According to PBEsol+DMFT, MnGa4 (space group Im-3m, no. 229) (under biaxial strain of +2% in the (001) plane) has a long-time d-shell moment in the paramagnet (maximum over sites) of 0.738 μ_B, a maximum short-time (τ = 0) d-shell moment of 2.042 μ_B and a mass enhancement factor of 1.778.
At the HSE06 level, Ba4Au2CuAgAs4 (space group Imm2, no. 44) shows a ΔHf of -0.98 eV/atom.
At the rev-vdW-DF2 level, Ba3Sb2 (space group P-3m1, no. 164) (remark: doubtful: the gap is so narrow that the bands may be inverted) shows a directional harmonic mean hole mass ⟨1/mh*⟩⁻¹ of 0.203 m_0.
At the rVV10 level, ZrVBr6 (space group P-31m, no. 162) shows a C44 of 3.96 GPa, a highest Gamma-point phonon wavenumber of the calculated cell of 256.8 cm^-1, a highest spin moment of any atom of 2.384 μ_B and a Poisson's ratio from the Hill-averaged bulk and shear moduli of 0.287.
According to BLYP, CdGa2Se4 (space group P-42m, no. 111) (lattice parameters set to CdGa2S4 values) has an average ε∞ of 7.635, a mean long-wavelength refractive index of 2.763 and an optical anisotropy Δn (ne − no) of -0.037. When unstrained CdGa2Se4 (I-4) is measured, the electronic permittivity is 6.2 (along c).
According to r2SCAN, FeCuN (space group P4/nmm, no. 129) (4 GPa) has a lowest optical-branch frequency at the BZ center (negative for an imaginary mode) of 84.42 cm^-1.
At the HSE06+BSE level, TlKCl2 (space group R-3m, no. 166) shows a refractive index at 589 nm including excitonic effects of 2.027.
At the vdW-DF-cx level, KRbLi2Cd2O4 (space group Cm, no. 8) (remark: doubtful: it includes the strain energy of another functional's geometry) shows a ΔHf of -1.40 eV/atom.
According to PBEsol, SrCa4O5 (space group C2/m, no. 12) (remark: without LO-TO splitting) has a highest optical phonon frequency at Γ of 466 cm^-1.
According to BEEF-vdW, MgTiPd2 (space group Fm-3m, no. 225) has a bulk modulus B of 117 GPa.
According to r2SCAN, La3GaO (space group P4/mmm) has a ΔHf of -1.43 eV/atom.
At the MACE-MPA-0 (machine-learned potential) level, MgY3S (space group Pm-3m) shows a volume per atom of 28.3 Å³ per atom.
According to LAK, D022 TaNi3 (space group I4/mmm) has a calculated band gap of 0.00 eV.
According to PBEsol, Sc5Pd (space group C2/m, no. 12) (remark: without LO-TO splitting) has a highest optical phonon frequency at Γ of 237 cm^-1.
According to WC, CdZn3Se3Te (space group P3m1, no. 156) (-0.75% [11-20] uniaxial strain) has a volume per atom of 24.9 Å³ per atom.
According to r2SCAN, AgInC4N4 (space group P-43m, no. 215) (1.5 GPa) has a low-frequency dielectric constant of 3.8.
According to HSE06+D3(BJ), Sn4S5Se3 (space group Pm, no. 6) has a volume per atom of 22.9 Å³ per atom.
At the PBEsol level, TiMoSi4 (space group F222, no. 22) shows an intrinsic resistivity at 300 K of 23.9 μΩ-cm.
At the HSE06 level, Nb2WMo2 (space group I4/mmm, no. 139) shows a mean density of states in a window of roughly ±0.2 eV centred on EF of 0.502 states/eV per atom.
At the HSE06 level, TaPd5 (space group Cmmm, no. 65) (under biaxial strain of +1.6% in the (010) plane) shows a volume per atom of 15.3 Å³ per atom.
According to vdW-DF3-opt1, TiAuSi2 (space group P4/mmm, no. 123) has a volume per atom of 15.0 Å³ per atom.
According to GFN1-xTB (tight binding), PbSiGe6 (space group I-4, no. 82) has a lowest optical-branch frequency at the BZ center (negative for an imaginary mode) of 49.30 cm^-1.
At the r²SCAN+D3(BJ) level, PtSeSO8 (space group Cm, no. 8) (under biaxial strain of +0.8% in the (010) plane) shows a volume per atom of 13.6 Å³ per atom.
At the PET-MAD-S 1.6 (machine-learned potential) level, Ni2B (space group I4/mcm, no. 140) (under biaxial strain of +2% in the (001) plane) (remark: without LO-TO splitting) shows a highest optical phonon frequency at Γ of 454 cm^-1.